DFT results

r2SCAN+rVV10 predicts that Al4Sb3As [I-42m] has a formation energy per atom of -0.31 eV/atom.
r2SCAN meta-GGA predicts that Zr₅CuSb₃ [No. 193] has a formation energy per atom of -0.78 eV/atom.
r2SCAN meta-GGA predicts that Co₂₁Ga₂B₆ [No. 225] has a formation energy per atom of -0.11 eV/atom.
r2SCAN meta-GGA predicts that Zn₃TeS₂ [No. 9] has a formation energy per atom of -0.81 eV/atom.